## rhombohedral In₃Te₄ (R3̄m, no. 166), r2SCAN structure
DFT (PBEsol) results
remark: without dispersion, so weakly bound layers or chains may lie too far apart
ballistic conductance per area (across the (0001) plane): 0.0892 ×10¹⁵ S/m²
ballistic conductance per area (across the (10-10) plane): 0.225 ×10¹⁵ S/m²
ballistic conductance per area (across the (11-20) plane): 0.222 ×10¹⁵ S/m²
ballistic conductance per area (across the (10-11) plane): 0.224 ×10¹⁵ S/m²

## a vacancy of O at the 180° domain wall on (10-10) in wurtzite ZnO, the zigzag inversion boundary IDB*, charge +2, one defect per 201 Å² of wall
LDA on r²SCAN+rVV10 geometries results
remark: not checked against measurements; uncorrected for its images' field, which can attract the wall
binding energy to the wall (positive if they attract): 0.287 eV
size of its energy difference between the two domains: 0.002 eV

## initially bare Al(100), after adsorbing 18.9 O per nm², reaction O(g) → O(surface), 1.27 nm² cell
RPBE//r²SCAN+rVV10 results
remark: r2SCAN+rVV10 missed its lab check; a rebuilt layer, which a real surface needn't reach
mean reaction energy (from zero up to this coverage): -7.23 eV

## amorphous InGaZnO₄, Zn atom (bonded to 5 O; 2.62 Å from the defect) at interstitial H (charge -1; as a hydroxyl; nearest metals Zn at 2.5 Å, Zn at 2.6 Å, In at 2.6 Å, In at 2.8 Å and Ga at 2.9 Å)
HSE06 on r²SCAN geometries results
remark: such values missed their lab check; a learned potential made the glass; metals trap two of the electrons, and in HSE06 such forms are almost never as stable as charge +1; includes a lasting rearrangement of the glass
quadrupole coupling C_Q of ⁶⁷Zn: -6.6 MHz

## elementary step CH₃NC(CH₃)NCH* → CH₃NC(CH₃)N* + CH* on the Ru/Si-terminated (110) surface of RuSi in the CsCl structure type
harmonic transition-state theory on r²SCAN+rVV10//rev-vdW-DF2 results
remark: the same calculation in rev-vdW-DF2 missed its lab check on barriers
log10 of the forward rate constant in s⁻¹ (200 °C): 3.5
log10 of the forward rate constant in s⁻¹ (300 °C): 5.1
log10 of the forward rate constant in s⁻¹ (400 °C): 6.3
log10 of the backward rate constant in s⁻¹ (300 °C, per site at unit coverages): 4.8

## one Ca atom on a free-standing 1H-MoS₂ monolayer with an S tetravacancy, two adjacent sites vacant in both the top and bottom faces, where it lands
r²SCAN+rVV10 results
remark: this method missed its lab check
distance from the sheet's mid-plane: 2.70 Å

## loss of one H atom from adsorbed CH₃OH to the surface, forming CH₃O* and H*, on Al-terminated RuAl(100)
optB88-vdW//rev-vdW-DF2 results
remark: the same calculation in rev-vdW-DF2 missed its lab check
activation barrier from the adsorbed reactant: 0.34 eV
energy of the transition state relative to the gas-phase reactant: -0.45 eV

## the reaction MoO2Cl2* → MoOCl2* + O* on Si-terminated tetragonal MoSi2(112) precovered with 4.8 Cl per nm², 1.24 nm² cell
rev-vdW-DF2 results
remark: the saddle has no imaginary mode on a rigid slab; the surface itself rearranges; the layer rearranges into a higher form than its reference, and a lower one may exist
Mo-O distance in the transition state (breaking bond): 2.18 Å
net Bader charge on the adsorbate in the transition state: -2.81 e

## gas-phase reaction HMe-amd → CH3NHC(CH3)N + CH3, HMe-amd: N,N'-dimethylacetamidine
a collision-limit estimate on ωB97M(2)//PBE0-D3(BJ) with Lindemann falloff results
remark: not checked against measurements
log10 of an upper bound on the rate constant in s⁻¹ (300 °C, in 100 Pa of N2): -10.8

## clean NiAl(110), surface Ni atom (bonded to 6 Al and 4 Ni, and to Ga of the adsorbate; 0.2 Å below the adsorbate-free surface's top heavy atom) beside reacted GaCl3 (split into Cl2Ga (on Al and Ni) and Cl (on Al and Ni)), coverage 1.08 per nm²
r²SCAN+rVV10 results
remark: other products may be lower
shortest bond length Ni-Al: 2.41 Å
longest bond length Ni-Al: 2.59 Å
shortest bond length Ni-Ni: 2.76 Å
longest bond length Ni-Ni: 2.82 Å
bond length Ni-Ga (to the adsorbate): 2.25 Å

## the reaction Mo(cyclo[CCHCHCHCHCH])(C6H6)* → Mo(C6H6)* + cyclo[CCHCHCHCHCH]* on Mo(111)
RPBE//rev-vdW-DF2 results
activation barrier from the adsorbed reactant: 0.38 eV

## a-In-Zn-O (cation ratio In:Zn = 1:5), O atom (bonded to 1 In and 3 Zn; 3.42 Å from the defect) at interstitial H (charge +1; as a hydroxyl; nearest metals Zn at 2.4 Å, Zn at 2.4 Å, Zn at 2.6 Å, Zn at 2.7 Å and Zn at 2.7 Å)
DFT (r2SCAN) results
remark: such values missed their lab check; a learned potential made the glass
quadrupole coupling C_Q of ¹⁷O: -1.54 MHz
field-gradient asymmetry η: 0.88

## amorphous In-Ga oxide (In:Ga = 1:5), H atom (neighbours Ga at 2.18 Å (which has 4 O); nearest O at 2.31 and 2.44 Å) with the most spin in its sphere at interstitial H (charge 0; as H on metal; nearest metals Ga at 2.2 Å, In at 2.8 Å, Ga at 2.8 Å, Ga at 3.0 Å and Ga at 3.1 Å)
HSE06 on r²SCAN geometries results
remark: a learned potential made the glass; the structure isn't a minimum in HSE06; this form is never the stable one in HSE06
isotropic ¹H hyperfine coupling: 1305 MHz
principal ¹H hyperfine value (smallest in size): 1301 MHz
principal ¹H hyperfine value (middle in size): 1303 MHz
principal ¹H hyperfine value (largest in size): 1312 MHz

## OH-terminated amorphous SiO₂ (4.1 OH nm⁻²), reaction C4H10O3P* + H* → C4H10 + HO3P* at a full inhibitor layer of butylphosphonic acid (bound by BuPO3H2 + OH* → PC4H10O3* + H2O; 3.4 per nm²), 1.45 nm² cell
rev-vdW-DF2//r²SCAN+rVV10 results
remark: r2SCAN+rVV10 missed its lab check on layers' densities and losses; one patch of a glass that a learned potential made; other bonds change too; the slab has a lower form
reaction energy (to the adsorbed products): 2.34 eV
reaction energy (to the separated products): 2.79 eV
desorption energy of the gaseous product: 0.45 eV

## amorphous Al2O3 with 7.2 OH per nm², reaction O-H* + RuO4 → O-RuO3(OH)*, 1.11 nm² cell, gas at 10 Pa
transition-state theory on HSE06-D3(BJ)//r²SCAN+rVV10 results
remark: r2SCAN+rVV10 missed its lab check on sticking probabilities; includes a surface proton's move; one patch of a glass that a learned potential made; other bonds change too; the product can fall back, so it assumes a further step that takes 1 s; the slab has a lower form; with estimated vibrations
log10 of the net rate per site in s⁻¹, ignoring competing reactions (150 °C): -15.4
log10 of the net rate per site in s⁻¹, ignoring competing reactions (250 °C): -15.1
log10 of the net rate per site in s⁻¹, ignoring competing reactions (350 °C): -14.9
log10 of the net rate per site in s⁻¹, ignoring competing reactions (450 °C): -14.7

## RuF adsorbed on Ru(0001) precovered with 7.9 SiF per nm², 1.02 nm² cell
r²SCAN+rVV10//rev-vdW-DF2 results
remark: the same calculation in rev-vdW-DF2 missed its lab check on clean surfaces; the layer rearranges into a lower form than its reference; the search may have missed a lower arrangement of the layer
formation energy (against Ru(s), HF(g) and H2(g)): 0.61 eV
change in adsorption energy from the clean surface (positive if weaker): 0.43 eV

## Al5W (P6322), (10-11) top surface, current along [-12-10], single crystal with fully diffuse surfaces
r²SCAN + a Boltzmann size-effect model results
remark: not checked against measurements; its bulk resistivity comes from a calculation that missed its lab check
thin-film resistivity at 295 K (5 nm thick): 26.7 μΩ cm
thin-film resistivity at 295 K (10 nm thick): 19.1 μΩ cm
thin-film resistivity at 295 K (20 nm thick): 14.8 μΩ cm

## isolated Ag adatom on Cu(100) under 1.5% biaxial tensile strain
transition-state theory on PBEsol with r²SCAN+rVV10's prefactor results
remark: not checked against measurements; the prefactor is assumed, and may be tenfold off
rate per path of exchange with a surface atom (25 °C): 0.00024 s⁻¹
rate per path of exchange with a surface atom (100 °C): 0.40 s⁻¹
rate per path of exchange with a surface atom (250 °C): 1800 s⁻¹
rate per path of exchange with a surface atom (400 °C): 200000 s⁻¹

## the reaction SiH3Br* → SiH3* + Br* on Si-terminated C54-TiSi2(111) precovered with 17.6 Si per nm², 1.36 nm² cell
harmonic transition-state theory on RPBE//rev-vdW-DF2 results
remark: the surface itself rearranges; the layer rearranges into a lower form than its reference; the layer has a lower arrangement that the search missed; counts from the reactant's rearranged layer; the search may have missed a lower arrangement of the layer
log10 of the backward rate constant in s⁻¹ (300 °C, per site at unit coverages): -5.9

## the gas-phase ion-pair formation e⁻ + MoOCl(OH) → MoO(OH)⁺ + Cl⁻ + e⁻
PBE0-D3(BJ)//ωB97X-D3(BJ) results
remark: not checked against measurements
thermochemical threshold energy at 0 K: 8.76 eV

## gaseous AlH(CH3)2, 10 Pa in 100 Pa of N2
unimolecular rate theory on ωB97M(2)//PBE0-D3(BJ) results
remark: the same calculation in ωB97M-V missed its lab check on main-group rates; faster routes may be missing
log10 of the total one-step unimolecular decomposition rate in s⁻¹ (100 °C): -32.1
log10 of the total one-step unimolecular decomposition rate in s⁻¹ (200 °C): -21.1
log10 of the total one-step unimolecular decomposition rate in s⁻¹ (300 °C): -13.9
log10 of the total one-step unimolecular decomposition rate in s⁻¹ (400 °C): -9.3
temperature at which the total one-step unimolecular decomposition rate reaches 0.01 s⁻¹: 650 °C

## gallium monoarsenide (GaAs), (N_As–Va_As) defect complex, charge 0, spin 1/2, about C1 symmetry, nucleus: Ga with 4 As at 2.45 to 2.46 Å, 4.08 Å from the atom with the most spin
hybrid DFT (HSE06) results
remark: this charge is never the stable one; the isotropic part lacks core polarization
isotropic ⁶⁹Ga hyperfine coupling a: 76.6 MHz
axial ⁶⁹Ga hyperfine coupling b (A∥ = a + 2b): 4.94 MHz

## gas-phase dissociative ionization e⁻ + tmeda → CH3NCH2CH2N(CH3)2⁺ (rearranged) + CH3 + 2 e⁻, parent molecule: tetramethylethylenediamine
PBE0-D3(BJ)//ωB97X-D3(BJ) results
thermochemical threshold energy at 0 K: 7.95 eV

## MgF₂ (110), reaction MgH* + F* → Mg vacancy + MgHF(g) at a top Mg atom (originally bonded to 5 F), 1.58 nm² cell
r²SCAN+rVV10 results
remark: not checked against measurements; a state may be metastable
desorption energy of the etch product: 5.28 eV

## a 2-atom Ta cluster on Si(111), with one CH3 on each top Si atom, lowest heaped or upright form
r²SCAN+rVV10 results
remark: a lower structure may have been missed
shortest Ta-Ta distance within the cluster: 2.32 Å
shortest distance to a surface H atom: 1.89 Å
net Bader charge on the cluster: 0.70 e
net Hirshfeld spin moment on the cluster: 0.4 μB
adhesion energy against the free cluster frozen in this shape (positive if bound): 1.05 eV

## decomposition of adsorbed Mo(HF)(NH) to adsorbed Mo(NH) and HF over the Mo/N-terminated (001) surface of β-Mo₂N
harmonic transition-state theory on RPBE//rev-vdW-DF2 results
log10 of the forward rate constant in s⁻¹ (200 °C): 9.8
log10 of the forward rate constant in s⁻¹ (300 °C): 10.4
log10 of the forward rate constant in s⁻¹ (400 °C): 10.8

## β-Si₃N₄(0001) with mixed OH/NH termination (6.0 and 6.0 groups per nm², respectively), reaction Hacac → acac* + H* (by O-H scission, opening one of the surface's Si-N bonds; Hacac = acetylacetone (enol)), 1.50 nm² cell
ωB97M-V//r²SCAN+rVV10 results
remark: not checked against measurements; the slab has a lower form
reaction energy (from the separated reactants to the adsorbed products): 0.64 eV

## CH₃C(CH₃)OH on Co(0001)
optB88-vdW//rev-vdW-DF2 results
remark: the same calculation in rev-vdW-DF2 missed its lab check
formation energy (against CH4(g), H2O(g) and H2(g)): 2.16 eV

## aqueous cleavage of the Si-O bond of Si(OH)3-OAl(OH)3⁻ (a cluster model of a silicate of Al) by water (helped by H3PO4), 3 further explicit waters, etchant at 1 mol/L, associative path
ωB97M-V/C-PCM//B3LYP-D4 results
remark: this method missed its lab check; includes the metal's uptake of water; the metal may hold too few waters; forms with a further bridge, which can be much lower, were left out
Gibbs energy of the reactant complex relative to the separated reactants (25 °C): -1.7 kJ/mol
Gibbs energy of the first transition state relative to the separated reactants (Si-O forms, 25 °C): 67.4 kJ/mol
Gibbs energy of the first intermediate relative to the separated reactants (adduct, 25 °C): 55.3 kJ/mol
Gibbs energy of the second intermediate relative to the separated reactants (adduct, 25 °C): 52.9 kJ/mol
Gibbs energy of the third transition state relative to the separated reactants (Si-O breaks, 25 °C): 52.6 kJ/mol
Gibbs energy of the product complex relative to the separated reactants (25 °C): -0.9 kJ/mol

## 5-atom zinc nucleus on the clean monoclinic HfO₂(1̄11) surface, unreacted with the surface
r²SCAN+rVV10 results
remark: this method missed its lab check; the flat form isn't level
energy of the heaped or upright form less the flat-lying form: -0.14 eV

## clean W(110), reaction HfCp(NMe2)3 → C11H22HfN3* + H* (by C-H scission; HfCp(NMe2)3 = (cyclopentadienyl)tris(dimethylamido)hafnium) at a full inhibitor layer of (dimethylamino)trimethylsilane (bound by SiMe3(NMe2) → SiC5H14N* + ½ H2; 2.0 per nm²), less one molecule per cell,, 1.48 nm² cell, gas at 10 Pa
transition-state theory on r²SCAN+rVV10 results
remark: not checked against measurements; an unconfirmed saddle; with estimated vibrations
log10 of the net rate per site in s⁻¹, ignoring competing reactions (150 °C): 3.9
log10 of the net rate per site in s⁻¹, ignoring competing reactions (250 °C): 4.1
log10 of the net rate per site in s⁻¹, ignoring competing reactions (350 °C): 4.0

## non-defect In-O bond near the interface of a-InGaZnO₄ covered by a-SiO₂, 1.8 Å into the amorphous InGaZnO4 from interface 1, total charge 0, reaction: among the atoms of In-O + HF, a step that breaks In-O, In-O, Zn-O, Zn-F, Zn-O and O-H and forms In-O, In-F, Zn-O, Zn-O and O-H
r²SCAN + transition-state theory with a kT/h prefactor results
remark: one path at one site in one model; a more direct path may be much lower; may include a change elsewhere in the stack; not checked against measurements
log10 of the zero-point-corrected forward rate per second (at 125 °C): 0.3
log10 of the zero-point-corrected forward rate per second (at 400 °C): 5.7
log10 of the zero-point-corrected reverse rate per second (at 125 °C): -0.6
log10 of the zero-point-corrected reverse rate per second (at 400 °C): 5.2